DFT results

Ta$_2$Y$_2$La$_3$O$_{12}$ in Cm, monoclinic / WC (remark: doubtful: a missing or small moment may come from starting with too little spin, or none) / N(E) within ~0.4 eV of E$_F$ 0.105 states/eV per atom